- PdHf₈ (I4/mmm), at a pressure of 3 GPa: r²SCAN (remark: without LO-TO splitting) top zone-centre optical mode 149 1/cm
- AlNiCo₂ (P4/mmm): HSE06 (remark: without LO-TO splitting) top zone-centre optical mode 337 1/cm
- Cu₂NiTa (P4/mmm): PET-OMat-S (machine-learned potential) (remark: without LO-TO splitting) top zone-centre optical mode 239 1/cm
- Rh2O3(II)-type gallium sesquioxide: HSE06 (remark: without LO-TO splitting) top zone-centre optical mode 741 1/cm [lab value: Ga2O3 (β, C2/m): highest zone-centre phonon = 763 cm⁻¹ (298 K, Ag(10), highest Raman-active mode)]
- Pb₂Ge₃SeTe₄ (Imm2): r²SCAN (remark: without LO-TO splitting) top zone-centre optical mode 180 1/cm
- Mo₃Ti₃Ge₂Si (P6̄2m): PBEsol (remark: without LO-TO splitting) top zone-centre optical mode 456 1/cm
- ScAsS₃Se (P1), using the GaAsS₃Se cell parameters: r²SCAN (remark: without LO-TO splitting) top zone-centre optical mode 400 1/cm
- ordered IrIn₀.₅Ga₀.₅ (P4/mmm): LDA (remark: without LO-TO splitting) top zone-centre optical mode 228 1/cm
- HfZrGe2O8 (Cm), on the lattice of HfTiGe2O8: HSE06 (remark: without LO-TO splitting) top zone-centre optical mode 861 1/cm
- PbSnAu₂Ag₂O₄ (C2), ε_biax = -0.5% in the (001) plane: r²SCAN (remark: without LO-TO splitting) top zone-centre optical mode 554 1/cm
- AlCd₃Ca (I4mm), at a pressure of 2 GPa: PBEsol (remark: without LO-TO splitting) top zone-centre optical mode 313 1/cm
- TiPdGe (P-62m), +2.4% biaxial strain in the (0001) plane: r²SCAN (remark: without LO-TO splitting) top zone-centre optical mode 250 1/cm
- ScMo5 (C2/m), at 6 GPa: PBEsol (remark: without LO-TO splitting) top zone-centre optical mode 306 1/cm
- Al₃Cu₂CoCa₃Sr₃ (Cm): PBEsol (remark: without LO-TO splitting) top zone-centre optical mode 303 1/cm
- AgNi₂Ge (P4/mmm): MACE-MPA-0 (machine-learned potential) (remark: without LO-TO splitting) top zone-centre optical mode 220 1/cm
- Ga₄NAs₂Sb (I4̄2m), at a pressure of 1.5 GPa: MACE-MPA-0 (machine-learned potential) (remark: without LO-TO splitting) top zone-centre optical mode 353 1/cm
- LiAgNaSb (P6₃mc), ε_biax = +0.5% in the (0001) plane: PBEsol (remark: without LO-TO splitting) top zone-centre optical mode 326 1/cm
- Cu₂MgBaP₂ (P3̄m1), ε_biax = -0.5% in the (112̄0) plane: r²SCAN (remark: without LO-TO splitting) top zone-centre optical mode 276 1/cm
- InAsS (P2₁/m), +2.4% strain along [100], no Poisson relaxation: r²SCAN (remark: without LO-TO splitting) top zone-centre optical mode 292 1/cm
- CaNaAsO₄ (I4̄): PBEsol (remark: without LO-TO splitting) top zone-centre optical mode 808 1/cm
- Y6BiO12 (R-3), -3% biaxial strain in the (11-20) plane: PBEsol (remark: without LO-TO splitting) top zone-centre optical mode 652 1/cm
- Ba₄LiB₃N₆ (Im3̄m): r²SCAN (remark: without LO-TO splitting) top zone-centre optical mode 1647 1/cm
- Ni₄SnZr (F4̄3m), at a pressure of 2.5 GPa: PBEsol (remark: without LO-TO splitting) top zone-centre optical mode 366 1/cm
- RhMoZrHf (F4̄3m): HSE06 (remark: without LO-TO splitting) top zone-centre optical mode 203 1/cm